Computed values

DFT-r2SCAN run on orthorhombic Li4Y3Ge4 (lithium yttrium germanide) in Immm finished: solar absorptance αs (flat surface) = 54 %, −Re(ε)/Im(ε) at a wavelength of 300 nm = 0.05, optical reflectance for 300 nm light = 44 %, light transmittance τv of a layer of thickness 10 nm under daylight illumination = 27 %, difference in %R between polarizations (λ = 300 nm) = 13 points
DFT-r2SCAN run on Ti3Pd8In5 in Pm-3m finished: solar absorptance αs (flat surface) = 46 %, −Re(ε)/Im(ε) at a wavelength of 633 nm = 0.00, optical reflectance for 633 nm light = 50 %, light transmittance τv of a layer of thickness 10 nm under daylight illumination = 24 %, difference in %R between polarizations (λ = 633 nm) = 0 points, principal plasma energy ratio ħω_p,mid/ħω_p,max = 1
DFT-r2SCAN run on Mg2ZnGa2 in P4/mbm finished: solar absorptance αs (flat surface) = 25 %, −Re(ε)/Im(ε) at a wavelength of 250 nm = 2.20, optical reflectance for 250 nm light = 77 %, light transmittance τv of a layer of thickness 10 nm under daylight illumination = 11 %, difference in %R between polarizations (λ = 250 nm) = 9 points
r2SCAN+rVV10 run on PdTl2Po2 in Pbam finished: solar absorptance αs (flat surface) = 46 %, −Re(ε)/Im(ε) at a wavelength of 633 nm = 0.00, optical reflectance for 633 nm light = 52 %, light transmittance τv of a layer of thickness 10 nm under daylight illumination = 30 %, difference in %R between polarizations (λ = 633 nm) = 12 points
r2SCAN+rVV10 run on rhombohedral BaBi7Te2 (barium bismuth telluride) in R-3m finished: solar absorptance αs (flat surface) = 15 %, −Re(ε)/Im(ε) at a wavelength of 532 nm = 7.36, optical reflectance for 532 nm light = 95 %, light transmittance τv of a layer of thickness 10 nm under daylight illumination = 24 %, difference in %R between polarizations (λ = 532 nm) = 2 points
DFT-r2SCAN run on Pd5AgSe in P4/mmm finished: solar absorptance αs (flat surface) = 36 %, −Re(ε)/Im(ε) at a wavelength of 633 nm = 0.34, optical reflectance for 633 nm light = 59 %, light transmittance τv of a layer of thickness 10 nm under daylight illumination = 26 %, difference in %R between polarizations (λ = 633 nm) = 2 points, imaginary part of the interband dielectric function averaged over 800–2500 nm = 42.2
DFT-r2SCAN run on Sc2Rh6P in Fm-3m finished: solar absorptance αs (flat surface) = 42 %, −Re(ε)/Im(ε) at a wavelength of 450 nm = 0.00, optical reflectance for 450 nm light = 50 %, difference in %R between polarizations (λ = 450 nm) = 0 points
DFT-r2SCAN run on ullmannite-type PdSbTe finished: solar absorptance αs (flat surface) = 43 %, −Re(ε)/Im(ε) at a wavelength of 300 nm = 0.54, optical reflectance for 300 nm light = 55 %, light transmittance τv of a layer of thickness 10 nm under daylight illumination = 20 %, difference in %R between polarizations (λ = 300 nm) = 0 points
DFT-r2SCAN run on ScGa3Al2 in P4mm finished: solar absorptance αs (flat surface) = 23 %, −Re(ε)/Im(ε) at a wavelength of 633 nm = 0.60, optical reflectance for 633 nm light = 74 %, light transmittance τv of a layer of thickness 10 nm under daylight illumination = 9 %, difference in %R between polarizations (λ = 633 nm) = 1 points, principal plasma energy ratio ħω_p,mid/ħω_p,max = 1
r2SCAN+rVV10 run on orthorhombic PtTeI in Pmmn finished: solar absorptance αs (flat surface) = 50 %, −Re(ε)/Im(ε) at a wavelength of 633 nm = 0.00, optical reflectance for 633 nm light = 54 %
DFT-r2SCAN run on cubic PdCdSb (palladium cadmium antimonide) in F-43m finished: solar absorptance αs (flat surface) = 41 %, light transmittance τv of a layer of thickness 200 nm under daylight illumination = 0.0 %
DFT-r2SCAN run on BaMoN2 in P4/nmm finished: solar absorptance αs (flat surface) = 61 %, light transmittance τv of a layer of thickness 200 nm under daylight illumination = 0.0 %, principal plasma energy ratio ħω_p,mid/ħω_p,max = 0.97, optical reflectance for 555 nm light = 32 %, −Re(ε)/Im(ε) at a wavelength of 555 nm = 0.00, difference in %R between polarizations (λ = 555 nm) = 10 points
DFT-r2SCAN run on Sc2Ru6C in Fm-3m finished: solar absorptance αs (flat surface) = 35 %, −Re(ε)/Im(ε) at a wavelength of 633 nm = 0.00, optical reflectance for 633 nm light = 58 %, light transmittance τv of a layer of thickness 10 nm under daylight illumination = 19 %, difference in %R between polarizations (λ = 633 nm) = 0 points, imaginary part of the interband dielectric function averaged over 800–2500 nm = 57.9
DFT-r2SCAN run on SrCd in Pm-3m finished: solar absorptance αs (flat surface) = 33 %, −Re(ε)/Im(ε) at a wavelength of 633 nm = 0.50, optical reflectance for 633 nm light = 58 %, light transmittance τv of a layer of thickness 10 nm under daylight illumination = 40 %, difference in %R between polarizations (λ = 633 nm) = 0 points
DFT-r2SCAN run on hexagonal NbSbS2 in P6_3/mmc finished: solar absorptance αs (flat surface) = 45 %, −Re(ε)/Im(ε) at a wavelength of 633 nm = 0.11, optical reflectance for 633 nm light = 53 %, light transmittance τv of a layer of thickness 10 nm under daylight illumination = 33 %
DFT-r2SCAN run on PtGaAl in P42/mmc finished: solar absorptance αs (flat surface) = 20 %, −Re(ε)/Im(ε) at a wavelength of 532 nm = 2.75, optical reflectance for 532 nm light = 81 %, light transmittance τv of a layer of thickness 10 nm under daylight illumination = 54 %
DFT-r2SCAN run on CuHg2Cl2 in P-4m2 finished: solar absorptance αs (flat surface) = 55 %, principal plasma energy ratio ħω_p,mid/ħω_p,max = 1
DFT-r2SCAN run on CaIr2In7 in I4/mmm finished: solar absorptance αs (flat surface) = 34 %, −Re(ε)/Im(ε) at a wavelength of 633 nm = 0.45, optical reflectance for 633 nm light = 64 %, light transmittance τv of a layer of thickness 10 nm under daylight illumination = 26 %, difference in %R between polarizations (λ = 633 nm) = 1 points, imaginary part of the interband dielectric function averaged over 800–2500 nm = 34.8
DFT-r2SCAN run on C15b CaMgNi4 finished: solar absorptance αs (flat surface) = 35 %, −Re(ε)/Im(ε) at a wavelength of 555 nm = 0.61, optical reflectance for 555 nm light = 62 %, light transmittance τv of a layer of thickness 10 nm under daylight illumination = 30 %, difference in %R between polarizations (λ = 555 nm) = 0 points, principal plasma energy ratio ħω_p,mid/ħω_p,max = 1
DFT-r2SCAN run on tetragonal intermetallic Mg5InGa in P4/mmm finished: solar absorptance αs (flat surface) = 32 %, −Re(ε)/Im(ε) at a wavelength of 250 nm = 3.40, optical reflectance for 250 nm light = 82 %, light transmittance τv of a layer of thickness 10 nm under daylight illumination = 9 %, difference in %R between polarizations (λ = 250 nm) = 1 points, principal plasma energy ratio ħω_p,mid/ħω_p,max = 1
DFT-r2SCAN run on orthorhombic intermetallic Ca2Pt2Cd in Immm finished: solar absorptance αs (flat surface) = 45 %, −Re(ε)/Im(ε) at a wavelength of 633 nm = 0.00, optical reflectance for 633 nm light = 43 %, light transmittance τv of a layer of thickness 10 nm under daylight illumination = 35 %
DFT-r2SCAN run on tetragonal SrPd2Ge2 (strontium palladium germanide) in I4/mmm finished: solar absorptance αs (flat surface) = 40 %, −Re(ε)/Im(ε) at a wavelength of 633 nm = 0.40, optical reflectance for 633 nm light = 55 %, light transmittance τv of a layer of thickness 10 nm under daylight illumination = 50 %
DFT-r2SCAN run on monoclinic TiTeSe in P2_1/m finished: solar absorptance αs (flat surface) = 58 %, light transmittance τv of a layer of thickness 200 nm under daylight illumination = 0.0 %
r2SCAN+rVV10 run on tetragonal intermetallic SrCd2Al2 in I4/mmm finished: solar absorptance αs (flat surface) = 39 %, −Re(ε)/Im(ε) at a wavelength of 300 nm = 1.10